Calculations on DyFe2Si2 (space group I4/mmm, #139) with r2SCAN yield a Curie temperature without 4f moments of 976 K, a mean field temperature without 4f moments of 1610 K, a Curie Weiss temperature without 4f moments of 1610 K and a magnon bandwidth of 721 meV.

Calculations on Tb3CrSe6 (space group Pnnm) with r2SCAN yield a Curie temperature without 4f moments of 50 K, a mean field temperature without 4f moments of 135 K, a Curie Weiss temperature without 4f moments of 126 K, a magnon bandwidth of 47 meV, a spin wave stiffness of 47 meV Å² and an exchange stiffness of 0.25 pJ/m.

With r2SCAN+U, we obtain for NdMnO3 (space group Pnma) a Curie temperature without 4f moments of 166 K, a mean field temperature without 4f moments of 265 K, a Curie Weiss temperature without 4f moments of 265 K, a magnon bandwidth of 72 meV, a spin wave stiffness of 63 meV Å² and an exchange stiffness of 1.7 pJ/m.